{"compound": "HfSi by thermal ALD from HfF4 (first pulse), SiHCl3 (second pulse) and H2 (third pulse) on the Si-terminated HfSi(210) surface (axes b < c < a)", "system": "doses: 10 Pa for 2 s then 100 Pa for 10 s then 100 Pa for 10 s, with 5 s purges", "method": "a mean-field microkinetic model on rev-vdW-DF2 (worse than guessing on published processes)", "remark": "this model missed its lab check; some by-products' volatility is assumed; no growth of HfSi; that may be false, as this functional puts deposition too far uphill", "net Hf loading per cycle at T = 300 °C [atoms/nm²]": 0.00, "net Si loading per cycle at T = 300 °C [atoms/nm²]": 0.00, "net Hf loading per cycle at T = 400 °C [atoms/nm²]": 0.00, "net Si loading per cycle at T = 400 °C [atoms/nm²]": 0.00}